Calculated properties

## rhombohedral AlGaO3 in R-3, neutral O self-interstitial, 40-atom supercell, referenced to the pure elements
DFT-PBEsol results
ΔEf: 3.14 eV

## hexagonal ordered InSe0.5S0.5 in P-6m2, Sb substituting for Se, 1/8 substitution
PBE+D3(BJ) results
remark: doubtful
total spin moment ms of the cell: 0.427 μB
largest on-site spin moment: 0.091 μB

## triclinic ordered Si0.75Ge2.25N4 in P1
PET-OMat-S (machine-learned potential) results
remark: doubtful: the cell isn't fully relaxed
modulus of rigidity (Hill average): 97.58 GPa
VRH Young's modulus: 246.7 GPa
maximum phonon frequency at Γ (simulation cell): 916.3 cm^-1
energy of mixing ΔE_mix (reference states: Ge3N4 and Si3N4, both in space group P31c): 1.137 meV atom⁻¹
Poisson's ratio (Voigt–Reuss–Hill average): 0.264
longitudinal sound velocity vl (polycrystalline): 8.067 km s⁻¹

## t-Te, (10-11) surface plane, film 15.8 angstroms in thickness
DFT-PBE results
remark: doubtful: the cells may differ in a second way, such as a distortion that only some of them made, so their differences needn't come from the stated change
surface formation energy: 0.24 J/m²